Computed values

Sc3PtO [Pm-3m] by LDA (remark: without LO-TO splitting) → maximum zone-center phonon frequency (no LO-TO splitting) 546 cm-1
NaSrP [P-62m] by PET-OMAD-S (machine-learned potential) (remark: without LO-TO splitting) → maximum zone-center phonon frequency (no LO-TO splitting) 245 cm-1
gamma-InSe by GW (G0W0 from r2SCAN) → calculated Eg^dir 1.436 eV [experimental value: smallest direct gap 1.35 eV (rhombohedral)]
Rb2YScSe4 [P2/m], under uniaxial strain of +2.4% in the [001] direction, other dimensions fixed by GW (G0W0 from PBEsol) → calculated Eg^dir 3.042 eV
TiCoCuAl [Pmmm] by r2SCAN → cell volume per atom 13 Å^3/atom
SnGe2As3 [Cm] by rVV10 → modulus of rigidity (Hill average) 21.83 GPa, VRH Young's modulus 54.28 GPa, maximum phonon frequency at Γ (simulation cell) 259.8 cm-1, alloy formation enthalpy from the C2/m parent compounds GeAs and SnAs 13.49 meV atom⁻¹, Poisson's ratio from the Hill-averaged bulk and shear moduli 0.243
Ge5SSeTe3 [Cm], (001) in-plane biaxial strain of -2% by PET-OMAD-S (machine-learned potential) (remark: without LO-TO splitting) → maximum zone-center phonon frequency (no LO-TO splitting) 230 cm-1
HfSnO4 [Cmmm] by PBEsol → calculated Eg^dir 2.291 eV
MnGa4 [Im-3m] by WC → net magnetization 0.0 μ_B/atom
Hf4AsN2S [P-6m2] by PET-OMat-S (machine-learned potential) → lowest ω_opt(Γ) (< 0 if imaginary) 76.14 cm-1
Hf2Ge [I4/mcm], +4.5% shear strain between [001] and [110] by r2SCAN+rVV10 → DOS within ~0.2 eV of EF 0.324 states/eV per atom
Na2MgH4 [I4/mmm] by PBEsol (remark: without LO-TO splitting) → maximum zone-center phonon frequency (no LO-TO splitting) 1496 cm-1
Bi4Se3O4 [Amm2], (010) in-plane biaxial strain of -2.4% by SevenNet-0 (machine-learned potential) (remark: without LO-TO splitting) → maximum zone-center phonon frequency (no LO-TO splitting) 374 cm-1
Ta2Mo [P-3m1] by EAM (force field) → lowest ω_opt(Γ) (< 0 if imaginary) 98.31 cm-1
MgGa2Se4 [I-42m] by PET-OMat-S (machine-learned potential) → E_form -0.8 eV atom⁻¹
Ra2LaSbO6 [R-3] by HSE06 → calculated Eg^dir 5.605 eV